formula & symmetry & functional & interband ε2 (3 eV) & interband ε2 (5 eV) \\
\hline
CrB-type NbB & Cmcm & r²SCAN & 13 & 14 \\